indium(III) phosphide in F-43m, periodically ordered alloy containing 1 Bi_P per 8 P lattice sites, neutral In8P7Bi supercell, space group F-43m, uniaxial tension along [111], all other stress components relaxed by HSE06 on r²SCAN geometries (remark: on a coarse k-mesh that may miss the band edges) → Eg at the highest stress reached in r2SCAN (highest filled to lowest empty state, 0 if the impurity supplies carriers) 0.00 eV